First-principles data

compound, space group, system, method, remark, result
"slab model of the orthorhombic Pca21 Hf0.5Zr0.5O2 (100) surface (free-standing, 6 cation layers)", -, "polar axis c, Hf and Zr in alternate planes, with 1 × (3 O replaced by 2 N) on each face per 26 Å² cell", r²SCAN+rVV10, not checked against measurements; the k-mesh can miss a band edge, ionization energy at the positive polar face 6.36 eV; ionization potential of the negatively polarized surface 6.62 eV; E_ea (positively polarised face) 3.38 eV; EA (negative polar face) 3.64 eV; calculated bandgap (counting any surface states) 2.98 eV
the gas-phase reaction GaF3(NCMe) → GaF3 + MeCN, -, NCMe: acetonitrile, a collision-limit estimate on r²SCAN-D4//PBE0-D3(BJ), not checked against measurements, upper bound on log10(k∞/s⁻¹) at 200 °C 4.3; upper bound on log10(k∞/s⁻¹) at 300 °C 6.5; upper bound on log10(k∞/s⁻¹) at 400 °C 8.1
clean ruthenium (0001) surface, -, "reaction [C4H9S]* + Ti(NMe2)4 → NMe2* + [C4H9S]Ti(NMe2)3 (Ti(NMe2)4 = tetrakis(dimethylamido)titanium) at a full inhibitor layer of butanethiol (bound by BuSH → C4H9S* + ½ H2; 5.7 per nm²), 10 Pa gas pressure, 1.57 nm² cell", transition-state theory on rev-vdW-DF2//r²SCAN+rVV10, "not checked against measurements; a structure isn't fully relaxed; a surface atom is drawn up, over an unknown barrier; an inhibitor lifts off the surface, over an unknown barrier; from a constrained structure, not a true saddle; its electronic state is in doubt; the final products' energy is unknown; with estimated vibrations", "log10(net TOF / s⁻¹) at 150 °C, without competing reactions -84.4; log10(net TOF / s⁻¹) at 250 °C, without competing reactions -69.6; log10(net TOF / s⁻¹) at 350 °C, without competing reactions -59.5"
outward diffusion of C at the Mo(110) surface, -, "1.8 C atoms/nm², from its most stable site up to 2.15 Å deep to that on the surface", r²SCAN+rVV10 + harmonic transition-state theory on rescaled rev-vdW-DF2 geometries and vibrations, -, log₁₀(k/s⁻¹) at 200 °C 1.7; log₁₀(k/s⁻¹) at 300 °C 3.7; log₁₀(k/s⁻¹) at 400 °C 5.1
BMe3 adsorbed on α-cristobalite SiO2(101) with 4.9 single silanols per nm², -, molecularly adsorbed at 0.61 per nm², HSE06-D3//r²SCAN+rVV10, the same calculation in r2SCAN+rVV10 missed its lab check, E_ad (negative values indicate attraction to the surface) -0.42 eV
gas-phase dissociation AlH(iBu) → Al(iBu) + H, -, -, ωB97M-V//ωB97X-D3(BJ), not checked against measurements, BDE at 0 K 1.91 eV
aqueous-phase scission of the gallium–nitrogen bond in Ga(OH)2(H2O)-NH2 (a molecular model for GaN) by the OH⁻ ion, -, "hydrolysis reaction, 3 additional explicit waters, etchant concentration 1 mol/L", ωB97M-V/SMD//B3LYP-D4, "this method missed its lab check; the metal has fewer neighbors than in many solids, so may react far more easily than its film; the metal may hold too few waters; ωB97M-V's barriers on metals are below measured ones", gas-phase electronic contribution to the activation free energy at 25 °C 34.4 kJ/mol; continuum solvation contribution to the Gibbs energy of activation at 25 °C -18.1 kJ/mol; ZPE part of the Gibbs barrier (25 °C) -7.1 kJ/mol; thermal enthalpy contribution to ΔG‡ at 25 °C 2.2 kJ/mol; activation entropy term −TΔS‡ at 25 °C -7.2 kJ/mol
alpha-Al2O3, No. 167, "aluminum-site iron, overall spin moment 4 μB when the defect charge is +1, 5 μB when it is 0, metastable arrangement when it is +1", DFT (r2SCAN), such values missed their lab check, "ΔE_rel at q = +1, initial geometry q = 0 0.98 eV; mean number of phonons emitted (Huang–Rhys factor) on relaxing in charge state +1 from the charge 0 geometry 14; effective vibrational energy ħΩ of the charge +1 state along the +1/0 configuration coordinate 57 meV; ΔE_rel at q = 0, initial geometry q = +1 1.24 eV; mean number of phonons emitted (Huang–Rhys factor) on relaxing in charge state 0 from the charge +1 geometry 18; effective vibrational energy ħΩ of the charge 0 state along the +1/0 configuration coordinate 61 meV"